Simulation summary

rev-vdW-DF2 gives PbSnNF (Pmm2) an average DOS within approximately ±0.2 eV of the Fermi level of 0.211 states/eV per atom and an average electron speed at the Fermi level of 4.200 10⁵ m/s.
WC gives gallium(III) antimonide (GaSb) (#123) an average DOS within approximately ±0.2 eV of the Fermi level of 0.416 states/eV per atom.